{"compound": "IGZO (ZnInGaO₄)", "space_group": "R3m, No. 160", "system": "Er-on-In substitution, ordered host, defect in charge state 0", "method": "DFT (PBEsol)", "remark": "its small supercell probably lowers the symmetry", "on-site force constant of Er along the softest direction [eV/Å²]": 8.7, "intermediate principal on-site spring constant k_mid of erbium [eV/Å²]": 17.2, "on-site spring constant k_max of erbium in the direction of greatest stiffness [eV/Å²]": 17.2}
{"compound": "zinc-blende GeSi", "space_group": "F-43m", "system": "Er on Si's site, ordered model, charge -1, Er relaxed off the site", "method": "r2SCAN meta-GGA", "remark": "rough, as an atom is too loosely held to be harmonic", "on-site force constant of Er along the softest direction [eV/Å²]": 5.5, "intermediate principal on-site spring constant k_mid of erbium [eV/Å²]": 5.5, "on-site spring constant k_max of erbium in the direction of greatest stiffness [eV/Å²]": 10.9}
{"compound": "rutile stannic oxide", "space_group": "P4₂/mnm, No. 136", "system": "Er-on-Sn substitution, q = -1", "method": "r2SCAN meta-GGA", "on-site force constant of Er along the softest direction [eV/Å²]": 11.6, "intermediate principal on-site spring constant k_mid of erbium [eV/Å²]": 18.9, "on-site spring constant k_max of erbium in the direction of greatest stiffness [eV/Å²]": 23.1}
{"compound": "3C-carborundum", "system": "Er-on-C substitution, charge state +3, Er relaxed off-center, resembling an interstitial–vacancy pair", "method": "r2SCAN meta-GGA", "on-site force constant of Er along the softest direction [eV/Å²]": 7.5, "intermediate principal on-site spring constant k_mid of erbium [eV/Å²]": 18.1, "on-site spring constant k_max of erbium in the direction of greatest stiffness [eV/Å²]": 31.4}
{"compound": "α-aluminium oxide", "system": "Er-on-Al substitution, zero net charge", "method": "r2SCAN meta-GGA", "on-site force constant of Er along the softest direction [eV/Å²]": 18.4, "intermediate principal on-site spring constant k_mid of erbium [eV/Å²]": 33.2, "on-site spring constant k_max of erbium in the direction of greatest stiffness [eV/Å²]": 33.2}
{"compound": "bixbyite indium sesquioxide", "system": "Er-on-In substitution, indium site of C2 point symmetry, uncharged defect", "method": "HSE06 hybrid DFT", "on-site force constant of Er along the softest direction [eV/Å²]": 15.0, "intermediate principal on-site spring constant k_mid of erbium [eV/Å²]": 17.8, "on-site spring constant k_max of erbium in the direction of greatest stiffness [eV/Å²]": 18.9}
{"compound": "magnesia (MgO)", "system": "Er-on-Mg substitution, q = +1", "method": "r2SCAN meta-GGA", "isotropic on-site force constant of Er [eV/Å²]": 23.6}